Simulation summary

When the complex formed by H in an interstitial position and C in an interstitial position in diamond cubic Si [Fd-3m] (charge 0, spin 1/2, about C1 symmetry, nucleus: C with 1 H at 1.10 Å and 3 Si at 1.84 to 1.91 Å, part of the defect, 1.84 Å from the atom with the most spin) is calculated with HSE06, the local spin population from Voronoi analysis is 0.018 electrons, the local s-channel spin population (PAW-sphere projection) is 0.001 electrons and the local p-channel spin population (PAW-sphere projection) is 0.007 electrons.
We ran r2SCAN on HSE06 geometries on a B-for-C substitution in 4H-SiC (4H polytype, charge +1, spin 1, on the quasi-cubic site of C, about Cs symmetry, nucleus: Si with 3 C at 1.88 to 1.89 Å and 1 B at 1.93 Å, 1.93 Å from the atom with the most spin) (remark: the ground state is unsure) and found that its local spin population from Voronoi analysis is -0.001 electrons.
We ran PBEsol on HSE06 geometries on interstitial Si in beta-Si3N4 [P63/m] (charge -3, spin 1/2, about C3h symmetry, nucleus: Si with 4 N at 1.81 to 1.94 Å and 1 Si at 2.34 Å, 2.34 Å from the atom with the most spin, mean of 3 alike) and found that its local spin population from Voronoi analysis is 0.000 electrons.
When the complex formed by a F-for-O substitution and a C-for-O substitution in monoclinic HfO<sub>2</sub> [P2<sub>1</sub>/c] (charge 0, spin 1/2, on the O site with 4 Hf at a mean 2.20 Å and the O site with 3 Hf at a mean 2.08 Å, about C1 symmetry, nucleus: Hf with 5 O at 2.02 to 2.27 Å, 1 C at 2.19 Å and 1 F at 2.34 Å, 2.19 Å from the atom with the most spin) is calculated with DD-PBE0 on HSE06 geometries (remark: this charge is never the stable one), the local spin population from Voronoi analysis is 0.028 electrons.
We ran HSE06 on As on Si's site next to a vacancy of Si in α-quartz SiO2 [P3221] (charge 0, spin 1/2, about C1 symmetry, nucleus: Si with 4 O at 1.60 to 1.62 Å, 3.6 Å from the atom with the most spin) and found that its local spin population from Voronoi analysis is 0.000 electrons.
We ran r2SCAN on HSE06 geometries on the complex formed by H in an interstitial position and a Ga-site vacancy in cubic GaAs (charge -1, spin 1/2, about Cs symmetry, nucleus: As with 4 Ga at 2.45 to 2.47 Å, 4.14 Å from the atom with the most spin, mean of 2 alike) (remark: probably depends on the cell's size) and found that its local spin population from Voronoi analysis is 0.025 electrons.
When interstitial Zr in monoclinic ZrO2 [P21/c] (charge -1, spin 1/2, about C1 symmetry, nucleus: Zr with 7 O at 2.10 to 2.36 Å and 1 Zr at 2.63 Å, 5.11 Å from the atom with the most spin) is calculated with DD-PBE0 on HSE06 geometries, the local spin population from Voronoi analysis is 0.146 electrons.